Computed values

TASK on r2SCAN geometries gives bulk SiGe (F-43m) in which Mn substitutes for 6.25% of the Ge (N_Mn = 1.5×10²¹ cm⁻³) (periodically doped ordered alloy, neutral impurities, r2SCAN cell parameters from before doping, excluding SOC) (remark: not checked against measurements; its carriers are neither clearly free nor bound) a shift of the conduction band edge on doping (aligned at the host's cores) of 0.053 eV, a spectral weight kept by the conduction band edge of 72 %, a share of the conduction band edge on Mn of 19 % and a spin splitting of the conduction band edge (minority minus majority) of -0.344 eV.